Computed values

Task: estimate the RPBE on r²SCAN+rVV10 geometries result for isolated scandium atom on a free-standing hexagonal BN monolayer with a quadruple vacancy, formed by removing one N atom and the three atoms bonded to it (remark: the same calculation in r2SCAN+rVV10 missed its lab check).
Answer: binding energy at the most stable site, relative to the free atom (positive = bound) 10.03 eV, energy at the top of the pass-through barrier, relative to the atom far from the sheet -9.99 eV, energy of the lowest-energy site referenced to the adatom on the pristine sheet -10.09 eV and transition-state energy for passing through the sheet, relative to an adatom on the pristine sheet -10.05 eV

Q: What does r²SCAN+rVV10 give for a 6-atom In cluster on bare ZrN(100) (lowest form found, unreacted with the surface) (remark: this method missed its lab check)?
A: The energy gain per atom on clustering of isolated adatoms (positive if clustering is favorable) is 0.27 eV, the per-atom atomisation energy of the adsorbed cluster into gas-phase atoms, leaving the clean slab is 2.87 eV, the splitting energy into 4-atom + 2-atom adsorbed clusters is -0.20 eV and the splitting energy into 3-atom + 3-atom adsorbed clusters is 0.16 eV.

Task: estimate the RPBE//r²SCAN+rVV10 result for the reaction PH3(g) → PH2* + H* (dissociative adsorption) at the two atoms of one dimer (bare Si and bare Si) on clean Si(001)-2x1, one subsurface Ga just under the site (2.36 nm² surface cell) (remark: not checked against measurements; the adsorbed state is at another site).
Answer: adsorption energy before reaction, E(adsorbed) − E(separated) -0.71 eV

Q: What does PBEsol (partly with r²SCAN force constants) + T-matrix and Boltzmann transport give for Pb replacing Si in zinc-blende GeSi [F-43m, no. 216] (modeled as ordered, uncharged defect) (remark: the same calculation in r2SCAN missed its lab check; the real, disordered material conducts heat much less well)?
A: The phononic thermal conductivity at room temperature with 1 × 10¹⁷ defects per cubic centimeter is 107 W/m·K, the phonon thermal conductivity at room temperature and a defect density of 1 × 10¹⁸ cm⁻³ is 97.3 W/m·K, the 300 K lattice thermal conductivity at a defect density of 1E19 cm-3 is 73.6 W/m·K, the lattice thermal conductivity at room temperature for a defect concentration of 1 × 10²⁰ cm⁻³ is 37.6 W/m·K and the κph (T = 300 K, n_def = 1 × 10²¹ cm⁻³) is 12.5 W/m·K.

Task: estimate the rev-vdW-DF2 result for the CHC(O)CHCCHC* fragmentation step giving CCHCCHCO* + CH* on an Ru(0001) slab (remark: this method missed its lab check).
Answer: Ea from the adsorbed reactant 0.28 eV

Task: estimate the r²SCAN+rVV10 result for Al-substituted anatase TiO₂ with 4 Al on the Ti sublattice and 2 vacancies on the O sublattice per 12 f.u. (space group P1, single quasi-random configuration, relaxed stress-free cell, referred to ideal anatase axes with a ≤ b) (remark: not checked against measurements; an anion lies between two sites, so this means little; includes local shifts around the defects).
Answer: mean polar off-centring of titanium along the a axis 0.000 Å, polar displacement parallel to b averaged over titanium sites 0.138 Å, average Ti polar off-centering along c 0.105 Å and point-charge polarization with formal ionic charges 24.1 μC cm⁻²

Task: estimate the RPBE result for MoSi2 [I4/mmm] (C11b structure, in uniaxial strain normal to (110), lateral lattice held) (remark: past the first instability in r2SCAN).
Answer: σ_true (tension, ε = 12%) 31.2 GPa, σ_true (tension, ε = 15%) 34.2 GPa, σ_true (tension, ε = 18%) 36.0 GPa, σ_true (tension, ε = 21%) 36.6 GPa, σ_true (tension, ε = 24%) 36.5 GPa and σ_true (tension, ε = 27%) 35.6 GPa

Q: What does DFT-r2SCAN give for an In atom (bonded to 6 O; 2.59 Å from the defect) at interstitial H (charge -1; as a hydroxyl; nearest metals Ga at 2.4 Å, In at 2.6 Å, In at 2.6 Å, Zn at 3.0 Å and Ga at 3.2 Å) in amorphous InGaZnO4 (cooled at 270 K/ps) (remark: such values missed their lab check, which had only other elements; a learned potential made the glass; it may ionize in a larger cell; metals trap two of the electrons, and in HSE06 such forms are almost never as stable as charge +1; includes a lasting rearrangement of the glass)?
A: The quadrupole coupling constant C_Q of ¹¹⁵In is -186 MHz and the electric field gradient asymmetry parameter is 0.45.

Task: estimate the DFT-r2SCAN result for the P-C pair (P_Si–C_Si) in β-Si₃N₄ (charge -1, C1 symmetry, local vibrational mode: the 3rd highest of 5, in a phonon gap) (remark: its lab check passed, but had no case like this).
Answer: harmonic wavenumber 818 cm^-1

Q: What does LAK on r²SCAN geometries give for an O atom (neighbours Zn at 1.89 Å (which has 4 O), Zn at 1.98 Å (4 O), Ga at 2.01 Å (4 O), Zn at 2.12 Å (4 O); 2.99 Å from the defect) at an O vacancy (charge +1; the missing O was bonded to 1 Ga and 3 Zn; nearest metals Ga at 2.0 Å, Zn at 2.1 Å, Zn at 2.3 Å, Zn at 2.4 Å and Zn at 3.5 Å) in non-crystalline Ga-Zn oxide of metal composition Ga:Zn = 1:2 (remark: not checked against measurements; a learned potential made the glass; this form is never the stable one in HSE06)?
A: The oxygen-17 isotropic hyperfine coupling (HFC) is -63.4 MHz, the smallest-magnitude principal value of the ¹⁷O hyperfine tensor is -55.9 MHz, the principal value of A(¹⁷O) with the second-largest magnitude is -56.4 MHz and the ¹⁷O hyperfine principal value (largest in magnitude) is -77.8 MHz.

Task: estimate the optB88-vdW//r²SCAN+rVV10 result for MoO2Cl2 adsorbed on a full inhibitor layer of diethyl sulfide (bound by Et2S → C2H5S* + C2H5*; 2.2 per nm²) on bare TiN(100) (1.78 nm² cell) (remark: not checked against measurements).
Answer: adsorption energy for molecular (undissociated) adsorption, negative if favorable -2.77 eV

Task: estimate the B3LYP-D4/C-PCM with no outer waters result for [MoF(OH)₃(H₂O)₂]⁰(aq) (distorted octahedral, triplet).
Answer: maximum harmonic frequency ω_max 3827 cm^-1